GaAs, As monovacancy (V$_{\mathrm{As}}$), charge +2, spin 1/2, about C3v symmetry, nucleus: As with 4 Ga at 2.45 to 2.46 Å, 6.03 Å from the atom with the most spin, mean of 6 alike / DD-PBE0 on HSE06 geometries (remark: this charge is never the stable one; the isotropic part lacks core polarization) / isotropic ⁷⁵As hyperfine coupling a: 17.0 MHz / axial ⁷⁵As hyperfine coupling b (A∥ = a + 2b): 1.29 MHz